Calculations on the (001) face of Ti3CN2 (I4/mmm, tetragonal) (d_slab = 6.4 Å) with RPBE yield a density of states within about 0.2 eV of the Fermi energy of 0.332 states/eV per atom.
With PBE+D3(BJ), we obtain for a 2D slab of NbWS2Se2 (Cm, monoclinic) (N = 2 layers) a density of states within about 0.2 eV of the Fermi energy of 0.526 states/eV per atom.
Calculations on the (001) surface of CoNiAl2 (P21) (9.1 Å film) with DFT-PBEsol yield a density of states within about 0.2 eV of the Fermi energy of 0.639 states/eV per atom.
With DFT-PBE, we obtain for the (10-10) face of IrCuAl2 (P6_3mc, hexagonal) (d_slab = 10.8 Å) a density of states within about 0.2 eV of the Fermi energy of 0.336 states/eV per atom.